Calculated properties

WC predicts that hafnon (hafnium orthosilicate) (at 20 GPa) has a theoretical E$_g$ (direct) of 6.092 eV. PBE0 gives magnesium boron nitride (P4/mmm) (+3.6% shear deformation between [110] and [001]) a theoretical E$_g$ (direct) of 2.272 eV. hybrid DFT (HSE06) predicts that cesium strontium fluoride (R-3c) has a theoretical E$_g$ (direct) of 8.493 eV. B3PW91 predicts that SrInSiH (P3m1) has a theoretical E$_g$ (direct) of 2.134 eV. DFT (r2SCAN) gives sodium hydrogen selenide (R-3m) a theoretical E$_g$ (direct) of 3.247 eV. PBE0 predicts that Sc$_2$InN$_3$ (P-3m1) (biaxial ε$_∥$ = -3.6%, (0001) plane) has a theoretical E$_g$ (direct) of 3.736 eV. N12-SX predicts that Pb$_4$CdSe$_5$ (I4/m) has a theoretical E$_g$ (direct) of 1.440 eV. DD-r2SCANH gives ZnHfN$_2$ (P3m1) a theoretical E$_g$ (direct) of 3.910 eV. GW (G₀W₀@PBE) predicts that CdGa$_4$P$_4$Se (R3m) (uniaxial [0001] strain of +1%, laterally clamped) has a theoretical E$_g$ (direct) of 1.975 eV. DD-r2SCANH gives KCaScF6 (P-6) a theoretical E$_g$ (direct) of 11.89 eV. DFT (PBEsol) gives MgAgAlTe3 (Cm) a theoretical E$_g$ (direct) of 0.801 eV. RS-DDH gives HgGaBr$_4$ (P-1) a theoretical E$_g$ (direct) of 4.194 eV. hybrid DFT (HSE06) predicts that Ba$_3$Sc$_2$O$_6$ (I4/mmm) has a theoretical E$_g$ (direct) of 3.438 eV. TPSSh predicts that InAl$_5$As$_6$ (P3m1) has a theoretical E$_g$ (direct) of 1.881 eV. MVS predicts that Rb$_2$GeF$_4$Br$_2$ (I4/mmm) (biaxial ε$_∥$ = +1.5%, (100) plane) has a theoretical E$_g$ (direct) of 5.194 eV. QSGW predicts that silicon carbide (P3m1) (biaxial ε$_∥$ = +3%, (11-20) plane) has a theoretical E$_g$ (direct) of 4.015 eV. Experiment gives unstrained SiC (cubic, F-43m) a smallest direct gap of 6.0 eV (300 K).